Calculated properties

Zr4V4Ni3Ru(100) surface [Amm2] by the study of adsorption in BEEF-vdW (on RPBE's structures) → Bayesian error estimate for the CO adsorption energy (BEEF-vdW) 0.22 eV